Computed values

We ran r2SCAN on the 10 O atoms (those within 4 Å of the defect) at an O vacancy holding one H (charge +1; as H on metal; the missing O was bonded to 2 Ga and 1 Zn; nearest metals Ga at 1.9 Å, Zn at 2.7 Å, Ga at 3.1 Å, Zn at 3.2 Å and Ga at 3.3 Å) in InGaZnO4 in a low-density amorphous state at 5.24 g/cm³ (remark: not checked against measurements; a learned potential made the glass; without the cell's charged background, about 0.2 eV higher per unit of positive charge) and found that its mean initial-state O 1s binding-energy shift (relative to the same atoms without the defect) is 0.07 eV.